Calculated properties

[r²SCAN+rVV10 on rescaled r²SCAN geometries] HfB2 (P6/mmm), C migration by the interstitial mechanism (remark: not checked against measurements): 3D migration energy barrier E_m without zero-point correction = 2.17 eV, ZPE-corrected 3D migration barrier (ZPE from r2SCAN) = 2.12 eV
[r²SCAN+rVV10] 7 at.% F-doped silica glass (SiOF) modeled as Si36F8O68, reaction Si-O + H2S → Si-SH + H-O of one molecule with one Si-O bond, at one 1.59 Å bond picked as typical, with the attacked Si bonded to 1 F and 3 O, and the leaving O to 2 Si at an angle of 153° to the bond, with the molecule beside it, before it reacts (remark: the glass is a bond-switching model): Bader charge on Si at the site of attack = 3.28 e, Bader charge of the leaving oxygen = -1.64 e, net Bader charge on the reacting molecule's S = 0.12 e, Bader charge q(H) of the transferred atom = -0.04 e
[hybrid DFT (HSE06)] monoclinic hafnia (P21/c), vacancy on the O sublattice neighboring a Sc dopant on a Hf site, O site surrounded by 3 Hf atoms averaging 2.08 Å away, m_tot(q = 0) = 1 μB, m_tot(q = -1) = 0 μB, q = -1 not in its ground-state configuration (remark: such energies were too low in their lab check): vertical transition energy for radiative electron capture, initial charge state 0 = 0.19 eV, vertical optical transition energy for electron ionization at q = -1 = 2.13 eV
[PBEsol on HSE06 geometries] rutile SnO2 (P42/mnm), Sb on Sn's site next to Zn on Sn's site, charge 0, spin 1/2, about Cs symmetry, nucleus: Sn with 6 O at 2.06 to 2.08 Å, 4.8 Å from the atom with the most spin, mean of 2 alike: Voronoi spin population of the atom = 0.000 electrons
[binary-encounter-Bethe (BEB) theory on G0W0 levels//ωB97X-D3(BJ)] gaseous Sn(NEtMe)4, name: tetrakis(ethylmethylamido)tin (remark: not checked against measurements): total electron impact ionisation cross-section at 8 eV = 0.0494 Å², total electron impact ionisation cross-section at 10 eV = 1.40 Å², total electron impact ionisation cross-section at 12 eV = 3.07 Å², total electron impact ionisation cross-section at 15 eV = 8.06 Å², total electron impact ionisation cross-section at 20 eV = 19.4 Å², total electron impact ionisation cross-section at 30 eV = 35.7 Å²
[r²SCAN+rVV10] non-crystalline SiC hydrogenated to 42 at.% H (cell formula Si40C44H60), one He atom, at one cell's bottleneck, in a ring of 13 Si and 13 C atoms, centred 1.23 Å from the nearest atom of the undisturbed glass, closest contact He to H 1.78 Å, at the transition state (remark: the glass is a bond-switching model): highest harmonic normal-mode frequency of the gas species with the glass network fixed = 440 cm⁻¹, 2nd highest harmonic frequency of the guest (host atoms fixed) = 410 cm⁻¹
[HISS] interstitial H near the interface of amorphous Al2O3 on SnO(001), 5.3 Å into the SnO from interface 2, bonded to 1 O at charge +1, bonded to 2 Sn at charge -1 (remark: one site in one model; a metastable level in HSE06; the same calculation in HSE06 missed its lab check): thermodynamic charge-state transition energy (0/-1) from the valence band top of SnO = 0.17 eV
[DFT (r2SCAN)] monoclinic gallium(III) oxide, vacancy on the O sublattice neighboring a Zr dopant on a Ga site, CN(Ga site) = 6 O at 2.00 Å on average, CN(O site) = 3 Ga at 1.87 Å on average, total moment 0 μ_B in the +1 charge state and 1 μ_B in the 0 charge state (remark: the pair isn't bound at some charges; one charge would lose its carrier to a band; the host also self-traps holes; such values missed their lab check): full width at half maximum of the emission band at 0 K for hole capture at charge 0 = 0.47 eV
[LAK ΔSCF on r²SCAN geometries] amorphous In-Ga-Zn oxide (In:Ga:Zn = 5:1:6), O atom (of those within 4 Å) whose 1s level changes most at an O vacancy (charge 0) (remark: not checked against measurements; a learned potential made the glass; some sites may ionize in a larger cell; some sites include a lasting rearrangement of the glass): mean O 1s binding energy of 26 sites minus that of all O atoms in the defect-free film = 0.12 eV, E_b(O 1s, lowest of 26 sites) − E_b(O 1s, defect-free film mean) = -1.30 eV, shift in O 1s core-electron binding energy (ΔCEBE) from the O average of the film without defects, maximum of 26 sites = 0.85 eV, 1-standard-deviation spread of the O 1s XPS chemical shift over 26 sites = 0.45 eV, ΔE_B(O 1s) averaged over the 3 sites with a first coordination shell of 1 Ga and 3 Zn, measured from the mean O value in the film without defects = 0.43 eV, average O 1s binding energy shift of the 3 O atoms coordinated by 2 In, 1 Ga and 1 Zn, with respect to the O average in the defect-free film = 0.34 eV
[HSE06 + transition-state theory with r²SCAN prefactors] interstitial H in non-crystalline In-W oxide of metal ratio In:W = 5:1, structure 2, 165 atoms per cell (remark: a learned potential made the glass; the activation energy is too high, to judge by measurements on In-Ga-Zn oxides): log₁₀ D_eff (cm² s⁻¹) at 100 °C, accounting for trapping in charge state -1, with the Fermi level at the conduction-band minimum = -23.5, log₁₀ D_eff (cm² s⁻¹) at 200 °C, accounting for trapping in charge state -1, with the Fermi level at the conduction-band minimum = -18.8, log₁₀ D_eff (cm² s⁻¹) at 300 °C, accounting for trapping in charge state -1, with the Fermi level at the conduction-band minimum = -15.7, log₁₀ D_eff (cm² s⁻¹) at 400 °C, accounting for trapping in charge state -1, with the Fermi level at the conduction-band minimum = -13.5
[RPBE + transition-state theory with a kT/h prefactor] O vacancy near the SiO2/Al0.25Ga0.75N interface, polar faces of Al0.25Ga0.75N, 3.0 Å into the amorphous SiO2 from interface 1, the metal face, (0001), of Al0.25Ga0.75N against SiO2, total charge 0, reaction: Si-Si + H2 → Si-H + H-Si (remark: one path at one site in one model; not checked against measurements): log₁₀ of the forward reaction rate (s⁻¹) including zero-point energy at 125 °C = 5.4, log₁₀ of the forward reaction rate (s⁻¹) including zero-point energy at 400 °C = 8.7, log10(k_rev/s⁻¹) with zero-point energy correction at 125 °C = -5.5, log10(k_rev/s⁻¹) with zero-point energy correction at 400 °C = 2.3
[DD-PBE0 on HSE06 geometries] wurtzite GaN (P63mc), Ca on Ga's site next to interstitial F, charge -1, spin 1/2, about C1 symmetry, nucleus: Ca with 1 F at 2.19 Å and 4 N at 2.22 to 2.40 Å, part of the defect, 2.4 Å from the atom with the most spin: Voronoi spin population of the atom = 0.030 electrons
[B3LYP-D4/C-PCM] first transition state in the aqueous oxidation of the Si-Si bond of SiH2(OH)-SiH3 (a cluster model of silicon) by H2O2 with F⁻, 3 further explicit waters, etchant at 1 mol/L, its parts already together, multistep oxidation; at this point: Si-O forms and H transfer (remark: the vibrations don't confirm a saddle): d(Si–Si) for the bond to the leaving group = 2.350 angstrom, imaginary frequency (absolute value) = 30 cm⁻¹, r(Si–O, forming) = 2.461 angstrom, ∠(incoming group···central atom–leaving group) = 82 °
[DFT (r2SCAN)] platinum (Pt) (Fm-3m), stretched along [100], otherwise unconstrained (remark: a lower, probably false magnetic state was set aside; past the first instability in r2SCAN): spacing of the Pt-Pt neighbours stretched most by the load at 22.5% strain in tension = 3.046 angstrom, spacing of the Pt-Pt neighbours stretched most by the load at 25% strain in tension = 3.080 angstrom, spacing of the Pt-Pt neighbours stretched most by the load at 27.5% strain in tension = 3.116 angstrom, spacing of the Pt-Pt neighbours stretched most by the load at 30% strain in tension = 3.153 angstrom, spacing of the Pt-Pt neighbours stretched most by the load at 32.5% strain in tension = 3.190 angstrom, spacing of the Pt-Pt neighbours stretched most by the load at 35% strain in tension = 3.227 angstrom
[r²SCAN+rVV10 with HSE06 band edges] MgZnSe2 (P-4m2), interstitial Pt, alloy with an ordered atomic arrangement (remark: a lower state may be missing; spin-orbit coupling matters here, and is left out; less sure for a partly filled d or f shell; a charge may not be stable; the host's gap may be too narrow): (+1/+2) level relative to the valence band maximum = 0.42 eV, (+1/+2) level's depth below the conduction band minimum = 2.52 eV, (0/+1) level relative to the valence band maximum = 0.67 eV, (0/+1) level's depth below the conduction band minimum = 2.28 eV
[rev-vdW-DF2] MoF5 adsorbed on Si-terminated Mo3Si(110) precovered with 3.0 N(CH3)2 per nm², 1.35 nm² cell (remark: the layer rearranges into a higher form than its reference, and a lower one may exist): net charge of the adsorbed species by Bader analysis = -1.97 e, ΔΦ_ads = 1.00 eV, highest harmonic vibrational frequency of the adsorbate = 571 cm⁻¹